Task: estimate the DFT (PBEsol) result for the band of the La-O stretch of O bonded to Hf and La (mixed with the skeletal bend at Hf bonded to three N and O; 2 modes per cell) at the reacting site after the step La-O-H* + Hf(NMe2)4 → La-O-Hf(NMe2)3* + HNMe2 (earlier: LaCp3 binds at O-H and loses Cp as CpH, then H2O replaces the grafted group's Cp with OH, releasing CpH (twice)) on α-cristobalite SiO2(101) with 4.9 single silanols per nm² (1.6 nm² cell) (remark: not checked against measurements; another conformer than in r2SCAN+rVV10; other bonds also changed, which the equation doesn't show; the product may have lower forms; less sure, as it couples to atoms that were held).
Answer: IIR per cell (E ⊥ surface) 2.2 km/mol